With r²SCAN on r²SCAN+rVV10 geometries, we obtain for a surface Ru atom (bonded to 9 Ru, and to B and Cl of the adsorbate; 0.1 Å above the adsorbate-free surface's top heavy atom; one of 3 alike) beside intact adsorbed BCl3 on bare Ru(0001) (coverage 0.99 per nm²) (remark: at best metastable, as a reacted form is lower) a Bader charge of Ru (ground state) of 0.07 e and a Bader charge of Ru (with the core hole, counting its charge) of -0.22 e.